DFT results

* polar orthorhombic (Pca21) Hf0.5Zr0.5O2 with Ba on 6.25% of the cation sites and compensating vacancies on 3.12% of the O sites, clamped to the polar phase's (001) plane at +2% biaxial strain, in its own lowest orientation, one quasi-random Hf15Zr15Ba2O62 cell: LDA (remark: not checked against measurements) energy above the polar Pca2_1 film -18.8 meV per formula unit
* CH3 adsorbate on Ru(10-15) with a preadsorbed chd density of 1.2 nm⁻², 1.69 nm² cell, chd: 1,3-cyclohexadiene: RPBE//rev-vdW-DF2 (remark: the same calculation in rev-vdW-DF2 missed its lab check on clean surfaces) chemisorption or physisorption energy (negative if bound) -1.89 eV
* N_O defect near the interface between amorphous Al2O3 and the amorphous InGa3Zn2O8 beneath it, a-InGa3Zn2O8 side of interface 1, d = 0.2 Å: HSE (remark: one site in one model; the glass itself may hold the carrier; this method missed its lab check) E(0/-1) − E_V, with E_V of amorphous InGa3Zn2O8 2.44 eV
* cubic Al3InP4 (P-43m, cubic), point defect Ir_{Al}, chemically ordered alloy: HSE PL FWHM (300 K, electron capture, initial charge +1) 0.23 eV
* surface reaction SiH4_ad → SiH3_ad + H_ad on Si-terminated Mo3Si(110) in the presence of 7.4 coadsorbed Br per nm², supercell area of 1.35 nm²: harmonic transition-state theory on RPBE//rev-vdW-DF2 (remark: the layer rearranges into a higher form than its reference, and a lower one may exist; an adsorbed state may be short-lived) log10 of the backward rate constant in site⁻¹ s⁻¹ at 300 °C and unit coverages 11.0
* O vacancy near the interface of ZrO2 on SiO2 on Si(001), depth 3.7 Å into a-ZrO2 from the second SiO2–ZrO2 interface (interface 3), bonded to 3 Zr: HSE (remark: one site in one model; a lower structure may be missing; this method missed its lab check) effective correlation energy U (negative for negative-U behavior), charge state +1 -0.04 eV
* reaction C2H2* → 2 CH* on Al-terminated θ-CuAl2(001) precovered with 5.5 N per nm², supercell area of 1.46 nm²: r²SCAN+rVV10//rev-vdW-DF2 (remark: the same calculation in rev-vdW-DF2 missed its lab check on clean surfaces' barriers; the barrier may be too high, as the path starts above the reactants' lowest state; the surface itself rearranges; the layer rearranges into a higher form than its reference, and a lower one may exist; any barrier to entering the layer is left out) TS energy vs. gas-phase reactant -1.38 eV
* Σ3 (112)[1-10] symmetric tilt grain-boundary diffusion of the substitutional S–vacancy pair, vacancy on Al sites, in CsCl-type RuAl: GGA-PBEsol (remark: not checked against measurements; the defect's lowest form includes an antisite, and might come apart; a lower path may exist) migration barrier along [1-10] 2.62 eV, migration barrier along [11-1] 3.56 eV